[PBEsol on HSE06 geometries] Si (silicon), Sb at a substitutional site neighboring a C interstitial, charge +2, spin 1/2, about Cs symmetry, nucleus: Si with 4 Si at 2.34 to 2.36 Å, 3.25 Å from the atom with the most spin, mean of 2 alike (remark: another electronic state than HSE06's): Voronoi atomic spin population ρ = 0.019 electrons
[HSE06] 4H-silicon carbide, C-site F neighboring a F interstitial, 4H polytype, charge +1, spin 1/2, on the quasi-cubic site of C, about C1 symmetry, nucleus: Si with 1 F at 1.76 Å and 3 C at 1.83 to 1.85 Å, 3.51 Å from the atom with the most spin (remark: probably depends on the cell's size): Voronoi atomic spin population ρ = 0.045 electrons, l = 0 projected spin population in the atom's PAW sphere = 0.002 electrons, N_p↑ − N_p↓ in the atom's PAW sphere = 0.023 electrons
[r²SCAN on HSE06 geometries] monoclinic hafnium oxide (P2_1/c), O-site N neighboring O-site N, charge +2, spin 1, on the O site with 3 Hf at a mean 2.08 Å and the O site with 3 Hf at a mean 2.08 Å, about C1 symmetry, nucleus: N with 1 N at 1.27 Å and 2 Hf at 2.22 to 2.26 Å, part of the defect and with the most spin: Voronoi atomic spin population ρ = 0.845 electrons